Calculated properties

At the GGA-PBEsol level, CsKO₂Zn [I4mm, tetragonal] shows a volume of 23.4 Å³ per atom. According to r²SCAN, Na2BiInTe4 [P2/m] has a volume of 31.7 Å³ per atom.